First-principles data

Within r2SCAN, monoclinic Pd5Ag7 (C2/m) is found to have a D(EF) of 0.29 per eV per atom.
Within r2SCAN, monoclinic Ti3PdC (C2/m) is found to have a D(EF) of 0.75 per eV per atom.
Within r2SCAN, Mg3Pd2Al9 (Immm) is found to have a D(EF) of 0.28 per eV per atom.
cubic Co4AlS8 (F-43m) was studied in r2SCAN, where its D(EF) equals 0.71 per eV per atom.